Calculated properties

| Formula | Space group | System | Functional | Electrons' deformation potential [eV] |
|---|---|---|---|---|
| K₈As₂Te | R3̄m, No. 166 | temperature: 600, bands: hse06, carriers: electrons, doping: 19 | strained cells' levels (r2SCAN, without spin-orbit coupling) | 0.4 |
| Al2Ge2O7 | C2/c | - | strained cells' levels (r2SCAN, without spin-orbit coupling) | 4.6 |
| wolframite-type magnesium wolframate | - | - | strained cells' levels (r2SCAN, without spin-orbit coupling) | 0.8 |
| MgHg₂S₃ | Imm2, No. 44 | - | strained cells' levels (r2SCAN, without spin-orbit coupling) | 3.6 |
| Ag₂MgSnSe₄ | P4̄2m, No. 111 | - | strained cells' levels (r2SCAN, without spin-orbit coupling) | 3.1 |
| Ba₂SnTe₃ | C2/m, No. 12 | temperature: 600, bands: hse06, carriers: electrons, doping: 19 | strained cells' levels (r2SCAN, without spin-orbit coupling) | 3.1 |
| rocksalt strontium polonide | - | - | strained cells' levels (r2SCAN, without spin-orbit coupling) | 3.1 |
| Mg₃ZnTe₄ | P4̄3m, No. 215 | - | strained cells' levels (r2SCAN, without spin-orbit coupling) | 2.4 |